DFT results

[PBEsol ΔSCF on r2SCAN+rVV10 geometries] amorphous HfO2 with 6.7 F per nm², Cl atom (in Cl3Si; bonded to Si; one of 3 alike) of reacted SiCl4 (split into Cl3Si (on O) and Cl (on Hf)), coverage 0.84 per nm² (remark: its lab check passed, but had no case like this; one small patch, and a learned potential made the glass; the surface is metastable, as it has a lower form; other products may be lower): Cl 2p3/2 core ionization energy (relative to the vacuum level of the surface with no adsorbate, calibrated using one experimental peak) = 205.60 eV
[r2SCAN ΔSCF on r2SCAN+rVV10 geometries] hydroxylated h-La₂O₃(0001) with 10.0 OH nm⁻², Cl atom (bonded to Hf; accepting an H bond from O) of intact adsorbed HfCl4, at a coverage of 0.83/nm² (remark: its lab check passed, but had no case like this; one of several forms of this termination; the surface is metastable, as it has a lower form; a bond of the surface opens; a little less sure, as it converged slowly): Cl 2p3/2 core ionization energy (relative to the vacuum level of the surface with no adsorbate, calibrated using one experimental peak) = 202.28 eV
[HSE06 ΔSCF on r2SCAN+rVV10 geometries] clean Si(100)-p(2×2) surface with asymmetric dimers, Cl atom (bonded to Si of the surface; one of 2 alike) of reacted MoCl5 (split into Cl3Mo (on Si) and 2 × Cl (on Si)), at a coverage of 0.85/nm² (remark: its lab check passed, but had no case like this; other products may be lower): Cl 2p3/2 core ionization energy (relative to the vacuum level of the surface with no adsorbate, calibrated using one experimental peak) = 203.97 eV
[r2SCAN ΔSCF on r2SCAN+rVV10 geometries] clean AlN(101̄0), Cl atom (in Cl4Si2; bonded to Si; one of 2 alike) of reacted Si2Cl6 (split into Cl4Si2 (on Al and N) and 2 × Cl (on Al)), at a coverage of 1.08/nm² (remark: its lab check passed, but had no case like this; other products may be lower): Cl 2p3/2 core ionization energy (relative to the vacuum level of the surface with no adsorbate, calibrated using one experimental peak) = 205.02 eV
[HSE06 ΔSCF] amorphous SiO₂ film on amorphous InGaZnO₄, added Cl atom (bonded to 1 Zn at 2.38 Å, 1 Ga at 2.39 Å and 1 In at 2.49 Å; 3.3 Å into the amorphous InGaZnO4 from the interface) at an O vacancy with added Cl (charge +1; 3.3 Å into the amorphous InGaZnO4 from the interface) in a stack (remark: atoms' shifts narrowly missed their lab check; one small model of the interface; includes a wider rearrangement of the stack): Cl 2p3/2 BE vs. amorphous InGaZnO₄ VBM (calibrated to one measured line) = 197.07 eV
[PBEsol ΔSCF on r2SCAN+rVV10 geometries] bare (010) surface of NiSi (space group Pnma, b < a and b < c), Cl atom (bonded to Ga, and to Si of the surface) of intact adsorbed GaCl3, at a coverage of 0.89/nm² (remark: its lab check passed, but had no case like this; the thin slab distorts; the surface is metastable, as it has a lower form; partly dissociated, with a bond stretched by over 18%; at best metastable, as a reacted form is lower): Cl 2p3/2 binding energy (referenced to the Fermi level, calibrated to one measured line) = 199.14 eV
[PBEsol ΔSCF on r2SCAN+rVV10 geometries] bare Si₀.₅Ge₀.₅(100) in the p(2×2) buckled-dimer reconstruction, Cl atom (bonded to Hf; one of 2 alike) of intact adsorbed HfCl4, at a coverage of 0.82/nm² (remark: its lab check passed, but had no case like this; one random arrangement of the alloy; less sure, as electrons probably drifted into a level that the hole pulls down): Cl 2p3/2 core ionization energy (relative to the vacuum level of the surface with no adsorbate, calibrated using one experimental peak) = 203.73 eV
[RPBE ΔSCF on r2SCAN+rVV10 geometries] adsorbate-free W (110) facet, Cl atom (in Cl3W; bonded to W, and to W of the surface; one of 2 alike) of the adsorbed product of the step WCl4* → WCl3* + Cl* (earlier: WCl5 dissociates at its bond to Cl), at a coverage of 0.88/nm² (remark: its lab check passed, but had no case like this; the product may have lower forms): Cl 2p3/2 binding energy (referenced to the Fermi level, calibrated to one measured line) = 198.68 eV
[RPBE ΔSCF on r2SCAN+rVV10 geometries] adsorbate-free Mo (110) facet, Cl atom (in Cl3OW; bonded to W, and to 2 Mo of the surface) of reacted WOCl4 (split into Cl3OW (on Mo) and Cl (on Mo)), at a coverage of 0.89/nm² (remark: its lab check passed, but had no case like this; other products may be lower): Cl 2p3/2 binding energy (referenced to the Fermi level, calibrated to one measured line) = 199.78 eV